Computed values

An ordered monolayer of the amine C12H27N (R-NH2 → RNH2*, R = dodecyl) on clean TiC(100) surface was studied in BEEF-vdW on rev-vdW-DF2 geometries (remark: this kind of calculation missed its lab check), where its coverage Γ of lowest E per molecule (tested at 3.57, 4.29 and 5.36) equals 4.29 molecules/nm².
Within r2SCAN with a full core hole, an O atom (neighbours Ga at 1.87 Å (which has 4 O), Zn at 1.96 Å (4 O), Zn at 2.04 Å (5 O), Zn at 2.08 Å (4 O)) in amorphous indium gallium zinc oxide with an atomic ratio of In:Ga:Zn = 5:1:3 (pristine structure from quench run 5, 1 eV line broadening, absolute energy scale set by the measured peak of ZnO) (remark: such values missed their lab check; a learned potential made the glass) is found to have a leading-edge position of the O K-edge XAS at σ_abs = 0.25 Mb of 532.70 eV, a center of gravity of the O K-edge absorption from 528 to 548 eV of 538.67 eV, an energy of the 1st of 2 peaks in the oxygen K-edge X-ray absorption spectrum of 535.1 eV and an O K-edge XAS peak position (peak 2 of 2) of 545.2 eV.
Hf on Al's site next to N on O's site in rhombohedral LaAlO3 in R-3c (charge +2, atom: N with 1 O at 1.55 Å, 1 Al at 1.91 Å, 1 Hf at 2.13 Å and 4 La at 2.48 to 3.31 Å, part of the defect) was studied in r2SCAN ΔSCF (remark: such values missed their lab check), where its N 1s core-level shift with respect to N_O in the -1 charge state equals 3.74 eV, its initial-state component of the N 1s XPS chemical shift, referenced to nitrogen substituting for oxygen in the -1 charge state equals 3.54 eV and its final-state contribution to the N 1s core-level shift relative to N on the O site in charge state -1 equals 0.20 eV.
Within r2SCAN on HSE06 geometries, a pair made of substitutional Li on the Ga site and substitutional Ge on the Ga site in wurtzite GaN (Q = 0, S = 1/2, point group ~Cs) is found to have a N↑ − N↓ summed over all Ga atoms of -0.02 electrons, a N↑ − N↓ summed over all Ge atoms of 0.00 electrons, a N↑ − N↓ summed over all Li atoms of 0.02 electrons and a N↑ − N↓ summed over all N atoms of 1.00 electrons.